Computed values

Crystal & Symmetry & Case & Theory & Remark & Solute–vacancy binding energy (positive = attractive) [eV] \\
\hline
ScAl & #221 & lithium diffusion by exchange with a vacancy, substituting for Sc, as a complex with a vacant Sc site & RPBE on r2SCAN geometries & not checked against measurements & 0.02 \\